Computed values

r²SCAN on r²SCAN+rVV10 geometries gives an F atom (in F5W; bonded to W, and to Ga of the surface; F-W 2.06 Å, F-surface Ga 1.90 Å) of reacted WF6 (split into F5W (on Ga and O) and F (on Ga)) on clean β-Ga₂O₃(010) slab (coverage = 0.73/nm2) (remark: the surface is metastable, as it has a lower form; other products may be lower) a Bader charge of F (ground state) of -0.71 e, a Bader charge of F (with the core hole, counting its charge) of -0.02 e and an adsorbate's gain of Bader electrons with the core hole (which overstates the charge transfer) of 0.26.

r²SCAN on r²SCAN+rVV10 geometries predicts that an F atom (in ClF2; bonded to Cl; F-Cl 1.65 Å) of reacted ClF3 (split into ClF2 (on O) and F (on Hf)) on fluorinated monoclinic HfO₂(001) surface with 7.6 bridging F atoms per nm² (coverage = 0.95/nm2) (remark: one of several forms of this termination; the surface is metastable, as it has a lower form; other products may be lower; less sure, as electrons probably drifted into a level that the hole pulls down) has a Bader charge of F (with the core hole, counting its charge) of 0.12 e and an adsorbate's gain of Bader electrons with the core hole (which overstates the charge transfer) of 0.28.

r²SCAN on r²SCAN+rVV10 geometries gives a surface F atom (bonded to Sn of the adsorbate; 0.4 Å above the adsorbate-free surface's top heavy atom) beside reacted Sn(NMe2)4 (split into C6H18FN3Sn (with F from the slab, with no bond to the surface) and C2H6N (on Si)) on silicon (100) surface in the 2×1 reconstruction with one fluorine atom bonded to each dimer atom (coverage = 0.85/nm2) (remark: other products may be lower) a Bader charge of F (ground state) of -0.76 e and a Bader charge of F (with the core hole, counting its charge) of -0.04 e.

r²SCAN on r²SCAN+rVV10 geometries gives an F atom (bonded to 2 Al of the surface) of reacted F2 (split into 2 × F (on Al)) on clean AlN(101̄0) slab (coverage = 1.08/nm2) (remark: other products may be lower) a Bader charge of F (ground state) of -0.91 e, a Bader charge of F (with the core hole, counting its charge) of -0.09 e and an adsorbate's gain of Bader electrons with the core hole (which overstates the charge transfer) of 0.16.